formula & space group & system & method & remark & result & measured \\
\hline
RuInAgH$_{6}$ & P312 & same cell size and shape as KInRuH$_{6}$ & LDA & doubtful: this method may have relaxed the cell to another structure than the given one & calculated min. direct gap 0.712 eV & - \\
ordered InP$_{0.8}$Sb$_{0.2}$ & I-4 & same cell size and shape as In$_{5}$As$_{4}$Sb & PET-OMat-S (machine-learned potential) & without LO-TO splitting & highest-frequency Γ mode without LO–TO splitting 274 cm⁻¹ & - \\
ZnIn2SiN4 & I-42m & - & r2SCAN & - & calculated min. direct gap 1.484 eV & - \\
Sn2GeSi2 & R-3m & +1.6% biaxial strain in the (0001) plane & r2SCAN & - & calculated bandgap 0.00 eV & - \\
LuNa$_{3}$BrCl$_{5}$ & P1 & - & r2SCAN & - & static k value 6.2 & - \\
NiPtBa & Imma & - & PBEsol & - & volume per atom 18.9 Å³ per atom & - \\
Ag$_{2}$TeBr$_{6}$ & R-3 & - & rVV10 & - & volume per atom 29.6 Å³ per atom & - \\
ordered Ta$_{0.5}$Nb$_{0.5}$Ru$_{2}$Ni & I4/mmm & - & HISS & without LO-TO splitting & highest-frequency Γ mode without LO–TO splitting 274 cm⁻¹ & - \\
L12 SnPt$_{3}$ & - & (111)-plane biaxial strain: +1% & rMS-RPBEl & - & density of states within about 0.2 eV of the Fermi energy 0.315 states/eV per atom; Fermi velocity averaged over the Fermi surface 3.159 10⁵ m/s; strain energy per atom 3.160 meV atom⁻¹; half-trace of the in-plane stress tensor (compression negative) 3.116 GPa & - \\
ordered Mg$_{0.5}$Hg$_{0.5}$Se$_{0.25}$Te$_{0.75}$ & P3m1 & same cell size and shape as Cd$_{2}$Hg$_{2}$SeTe$_{3}$ & r2SCAN & - & lowest ω$_{opt}$(Γ) (< 0 if imaginary) 20.31 cm⁻¹ & - \\
GaZnAg$_{2}$ & Cmmm & - & HSE06 & doubtful: it relaxed to a cell whose proportions differ from the given one's by over 8%; without LO-TO splitting & highest-frequency Γ mode without LO–TO splitting 174 cm⁻¹ & - \\
BiSbSe2Te & P21/m & at 2 GPa & r²SCAN+rVV10 & - & calculated bandgap 0.52 eV & BiSbSe2Te (phase not stated) at ambient pressure: band gap = 0.3 eV (single crystal, approximate, bulk gap of topological insulator) \\